Calculated properties

amorphous InGaZnO4 of low density (4.75 g/cm³), O atom (neighbours Ga at 1.84 Å (which has 4 O), Zn at 1.88 Å (3 O), Ga at 1.98 Å (3 O); 3.1 Å from the defect) at an O vacancy (charge 0; the missing O was bonded to 1 Ga and 2 Zn; nearest metals Ga at 1.5 Å, Zn at 1.7 Å, Zn at 2.8 Å, In at 3.1 Å and Ga at 3.6 Å), 1 eV broadening, energy scale calibrated to ZnO's measured peak by r2SCAN with half a core hole (remark: such values missed their lab check; a learned potential made the glass) => O K-edge onset energy (σ = 0.25 Mb) 532.15 eV, center of gravity of the O K-edge absorption from 528 to 548 eV 538.67 eV, location of the 1st of 2 maxima in the O K-edge absorption cross-section 534.5 eV, O K-edge absorption peak energy (2nd of 2 peaks) 537.8 eV